First-principles data

r²SCAN+rVV10 run on bilayer of α-In2Se3-type In2Te3 (fourfold side up) on α-In2Se3-type In2Te3 (fourfold side down) sliding from AbBcA BcAaB to AbBcA CaBbC stacking, sites lettered from the bottom, anions in capitals (remark: not checked against measurements) finished: size of the electrostatic potential jump across an isolated α-In2Se3-type In2Te3 layer strained to this lattice = 1.005 V